Simulation summary

According to r2SCAN+rVV10, a Cl atom (bonded to Nb) of intact adsorbed NbCl5 on bare NiAl(110) (coverage 1.08 per nm²) has a bond length Cl-Nb of 2.34 Å and a height above the adsorbate-free surface's top heavy atom of 4.6 Å.